Calculated properties

Sr6Ni3O11 (Immm) by r2SCAN → centre of the filled O p states -2.06 eV